Simulation summary

| Formula | Space group | System | Theory | Remark | Result |
|---|---|---|---|---|---|
| Ru(0001), with a quarter layer of O in hcp hollows (2×2) | - | C atom (bonded to H and 2 C; one of 5 alike) of intact adsorbed aniline, coverage 0.99 per nm² | r2SCAN on r2SCAN+rVV10 geometries | - | Bader charge on C in the ground state 0.07 e; final-state partial charge on C from Bader analysis, including the charge of the core hole -1.25 e; change in adsorbate Bader electron population from the ground state to the core-hole state (overestimates electron transfer) 0.59; initial-state C 1s CLS range over like atoms (max − min) 0.16 eV |
| (2×2) phase of fcc-site O on Ir(111) at 1/4 ML coverage | - | C atom (bonded to 2 O and C, and to O of the surface) of intact adsorbed CF3COOH, coverage 0.98 per nm² | r2SCAN on r2SCAN+rVV10 geometries | at best metastable, as a reacted form is lower; a bond of the surface opens | Bader charge on C in the ground state 1.67 e; final-state partial charge on C from Bader analysis, including the charge of the core hole 0.51 e; change in adsorbate Bader electron population from the ground state to the core-hole state (overestimates electron transfer) 1.12 |
| amorphous Al$_2$O$_3$ surface with OH at an areal density of 7.2 nm⁻² | - | C atom (in C2H6ClSi; bonded to 3 H and Si; one of 2 alike) of reacted SiMe2Cl2 (split into C2H6ClSi (on O) and Cl (with no bond to the surface)), coverage 0.90 per nm² | r2SCAN on r2SCAN+rVV10 geometries | one small patch, and a learned potential made the glass; the surface is metastable, as it has a lower form; other products may be lower | Bader charge on C in the ground state -0.83 e; final-state partial charge on C from Bader analysis, including the charge of the core hole -1.42 e; change in adsorbate Bader electron population from the ground state to the core-hole state (overestimates electron transfer) 0.08; initial-state C 1s CLS range over like atoms (max − min) 0.32 eV |
| chlorine-passivated Si(100)-2×1 surface with a single Cl on every dimer atom | - | C atom (in C2HF3O2; bonded to 3 F and C) of reacted CF3COOH (inserted into a surface Si-Si bond), coverage 0.85 per nm² | r2SCAN on r2SCAN+rVV10 geometries | other products may be lower | Bader charge on C in the ground state 1.88 e |
| clean Cu(111) | - | C atom (bonded to 3 H and C) of intact adsorbed acetic acid, coverage 1.14 per nm² | r2SCAN on r2SCAN+rVV10 geometries | - | Bader charge on C in the ground state -0.03 e |
| clean (10$\bar{1}$0) surface of GaN | - | C atom (in C2H6ClSi; bonded to 3 H and Si; one of 2 alike) of reacted SiMe3Cl (split into C2H6ClSi (on Ga and N) and CH3 (on Ga)), coverage 1.01 per nm² | r2SCAN on r2SCAN+rVV10 geometries | other products may be lower | Bader charge on C in the ground state -0.81 e; final-state partial charge on C from Bader analysis, including the charge of the core hole -1.44 e; change in adsorbate Bader electron population from the ground state to the core-hole state (overestimates electron transfer) 0.17 |
| (101) surface of α-cristobalite SiO$_2$ with a single-silanol density of 4.9 nm⁻² | - | C atom (in C4H11N2, which has no bond to the surface; bonded to 3 H and N; one of 2 alike) of reacted N,N'-dimethylacetamidine (turned into C4H11N2 (with H from the slab, with no bond to the surface)), coverage 0.61 per nm² | r2SCAN on r2SCAN+rVV10 geometries | other products may be lower | Bader charge on C in the ground state 0.36 e; final-state partial charge on C from Bader analysis, including the charge of the core hole -0.76 e; change in adsorbate Bader electron population from the ground state to the core-hole state (overestimates electron transfer) 0.08 |
| clean W(110) | - | C atom (bonded to 3 C and Ru; one of 2 alike) of intact adsorbed tricarbonyl(2,3-dimethylbutadiene)ruthenium, coverage 0.88 per nm² | r2SCAN on r2SCAN+rVV10 geometries | at best metastable, as a reacted form is lower; a charge-transfer final state, so the main line may lie higher | final-state partial charge on C from Bader analysis, including the charge of the core hole -1.20 e; change in adsorbate Bader electron population from the ground state to the core-hole state (overestimates electron transfer) 0.81 |
| 4H-SiC | P6$_3$mc | O$_{C}$–H$_{i}$ complex, 4H polytype, charge +1, on the C site with 4 Si at 1.88 to 1.90 Å | r2SCAN meta-GGA | - | average Bader charge of 2 C atoms 3.2 Å from the defect center -2.73 e; average Bader charge of 2 Si atoms 3.3 Å from the defect center 2.74 e; Bader charge on a single C atom at 3.4 Å from the defect centre -2.74 e; Bader charge on a single C atom at 3.5 Å from the defect centre -2.74 e |
| clean (100) surface of TiN | - | C atom (bonded to 2 H and 2 C; one of 4 alike) of intact adsorbed HexSH, coverage 0.86 per nm² | r2SCAN on r2SCAN+rVV10 geometries | the hole is probably overscreened in this small cell | final-state partial charge on C from Bader analysis, including the charge of the core hole -1.08 e; change in adsorbate Bader electron population from the ground state to the core-hole state (overestimates electron transfer) 0.55 |
| ZrHfO$_4$ | Pc | C$_{O}$–C$_{O}$ complex, polar orthorhombic phase, Hf and Zr in alternate (001) planes, charge -2, on the O site with 2 Hf at 2.12 to 2.24 Å and 2 Zr at 2.15 to 2.26 Å and the O site with 2 Zr at 2.03 to 2.16 Å and 1 Hf at 2.13 Å, atom: C with 1 C at 1.52 Å, 2 Hf at 2.15 to 2.24 Å and 2 Zr at 2.16 to 2.29 Å, part of the defect | r2SCAN meta-GGA | - | ground-state Bader charge of C -1.40 e |
| clean monoclinic ZrO$_2$($\bar{1}$11) surface | - | C atom (bonded to 3 H and C) of intact adsorbed acetic acid, coverage 0.75 per nm² | r2SCAN on r2SCAN+rVV10 geometries | at best metastable, as a reacted form is lower | Bader charge on C in the ground state -0.05 e; final-state partial charge on C from Bader analysis, including the charge of the core hole -1.12 e; change in adsorbate Bader electron population from the ground state to the core-hole state (overestimates electron transfer) 0.22 |
| clean Mo(110) | - | C atom (bonded to 2 F and C, and to Mo of the surface) of intact adsorbed hexafluorobutadiene, coverage 0.89 per nm² | r2SCAN on r2SCAN+rVV10 geometries | at best metastable, as a reacted form is lower | Bader charge on C in the ground state 0.94 e; final-state partial charge on C from Bader analysis, including the charge of the core hole 0.16 e; change in adsorbate Bader electron population from the ground state to the core-hole state (overestimates electron transfer) 0.82 |
| amorphous HfO$_2$ surface with OH at an areal density of 6.7 nm⁻² | - | C atom (bonded to 3 H and O) of intact adsorbed MeOH, coverage 0.84 per nm² | r2SCAN on r2SCAN+rVV10 geometries | one small patch, and a learned potential made the glass | Bader charge on C in the ground state 0.42 e; final-state partial charge on C from Bader analysis, including the charge of the core hole -0.59 e; change in adsorbate Bader electron population from the ground state to the core-hole state (overestimates electron transfer) 0.14 |
| bare NiSi(010), in the setting Pnma, whose b is the shortest axis | - | C atom (bonded to 3 H and S) of intact adsorbed MeSH, coverage 0.89 per nm² | r2SCAN on r2SCAN+rVV10 geometries | the thin slab distorts; the surface is metastable, as it has a lower form; at best metastable, as a reacted form is lower | Bader charge on C in the ground state -0.19 e; final-state partial charge on C from Bader analysis, including the charge of the core hole -1.12 e; change in adsorbate Bader electron population from the ground state to the core-hole state (overestimates electron transfer) 0.51 |
| clean (110) surface of RuAl | - | C atom (bonded to 2 H, N and C) of intact adsorbed HNEtMe, coverage 1.00 per nm² | r2SCAN on r2SCAN+rVV10 geometries | - | Bader charge on C in the ground state 0.34 e; final-state partial charge on C from Bader analysis, including the charge of the core hole -0.78 e; change in adsorbate Bader electron population from the ground state to the core-hole state (overestimates electron transfer) 0.39 |
| bare Ge(100) slab with p(2×2) dimer buckling | - | C atom (in C2H6Al; bonded to 3 H and Al; one of 2 alike) of reacted AlMe3 (split into C2H6Al (on Ge) and CH3 (on Ge)), coverage 0.78 per nm² | r2SCAN on r2SCAN+rVV10 geometries | other products may be lower | Bader charge on C in the ground state -0.75 e; final-state partial charge on C from Bader analysis, including the charge of the core hole -1.41 e; change in adsorbate Bader electron population from the ground state to the core-hole state (overestimates electron transfer) 0.25; initial-state C 1s CLS range over like atoms (max − min) 0.07 eV |
| clean (100) surface of MgO | - | C atom (bonded to H, 2 C and Zr; one of 5 alike) of intact adsorbed ZrCp(NMe2)3, coverage 0.71 per nm² | r2SCAN on r2SCAN+rVV10 geometries | a bond of the surface opens | Bader charge on C in the ground state -0.10 e; final-state partial charge on C from Bader analysis, including the charge of the core hole -1.23 e; change in adsorbate Bader electron population from the ground state to the core-hole state (overestimates electron transfer) 0.15; initial-state C 1s CLS range over like atoms (max − min) 0.12 eV |
| Si$_3$N$_4$(0001) (β phase, NH$_2$: 6.0 nm⁻², NH: 6.0 nm⁻²) | - | C atom (in C6H18N3Zr; bonded to 3 H and N; one of 6 alike) of the adsorbed product of the step N-H* + Zr(NMe2)4 → N-Zr(NMe2)3* + HNMe2, coverage 0.67 per nm² | r2SCAN on r2SCAN+rVV10 geometries | the product may have lower forms | Bader charge on C in the ground state 0.35 e; final-state partial charge on C from Bader analysis, including the charge of the core hole -0.77 e; change in adsorbate Bader electron population from the ground state to the core-hole state (overestimates electron transfer) 0.12; initial-state C 1s CLS range over like atoms (max − min) 0.39 eV |
| clean Co(0001) | - | C atom (in C2H5; bonded to 3 H and C, and to Co of the surface) of reacted EtI (split into C2H5 (on Co) and I (on Co)), coverage 1.19 per nm² | r2SCAN on r2SCAN+rVV10 geometries | other products may be lower | Bader charge on C in the ground state 0.00 e; final-state partial charge on C from Bader analysis, including the charge of the core hole -1.09 e; change in adsorbate Bader electron population from the ground state to the core-hole state (overestimates electron transfer) 0.56 |
| excess carbon atom in a-WSi$_2$ | - | in one cell, at the highest saddle of the easiest endless path, with nearby atoms Si 1.84, W 1.97, W 2.18, W 2.45 Å away | r2SCAN meta-GGA | a learned potential made the glass | C net atomic charge (Bader partitioning) -1.56 e; approximate partial atomic volume of carbon 8.1 Å³; Δr$_{max}$ over all host atoms (found for Si) 0.63 Å |
| bare NiAl(110) | - | C atom (bonded to 3 H, and to Al and 2 Ni of the surface) of intact adsorbed CH3, coverage 1.08 per nm² | r2SCAN on r2SCAN+rVV10 geometries | - | Bader charge on C in the ground state -0.71 e; final-state partial charge on C from Bader analysis, including the charge of the core hole -1.35 e; change in adsorbate Bader electron population from the ground state to the core-hole state (overestimates electron transfer) 0.51 |
| Si0.5Ge0.5(100), with OH on each dimer's Si and H on its Ge, on alternate sides of the row | - | C atom (in CO2; bonded to 2 O, and to Ge of the surface) of reacted CO2 (inserted into a surface Ge-Si bond), coverage 0.82 per nm² | r2SCAN on r2SCAN+rVV10 geometries | one random arrangement of the alloy; other products may be lower | Bader charge on C in the ground state 1.32 e |
| bare InP(110) | - | C atom (bonded to O and 2 C; one of 2 alike) of intact adsorbed acetylacetone (enol), coverage 0.68 per nm² | r2SCAN on r2SCAN+rVV10 geometries | - | Bader charge on C in the ground state 0.77 e |